Computed values

Calculations on a Se substitutional on As in ordered InP$_{0.5}$As$_{0.5}$ (Pmn2$_{1}$) (1 in 8) with DFT-LDA (remark: doubtful: it includes the strain energy of another functional's geometry) yield a substitution energy E$_{sub}$ of -0.13 eV.